Calculated properties

binary-encounter-Bethe (BEB) theory on Hartree-Fock orbitals with an ωB97M-V threshold run on gaseous B(SiCl3)Cl2, name: dichloro(trichlorosilyl)borane (remark: this method missed its lab check) finished: maximum total electron-impact ionization cross section = 18.6 Å²
DFT (r2SCAN) run on Au at the coincidence interface of Mo(110) with Ru(0001), substituting on the most compressed Mo site, one solute atom per 1.05 nm², matched at 15:16 surface cells, rotated by 24.7°, Ru strained by 3% and 0.9% (remark: not checked against measurements; an idealized interface, with no sites tried inside the Ru) finished: E_seg relative to a substitutional site in bulk Mo (negative if bound) = -0.29 eV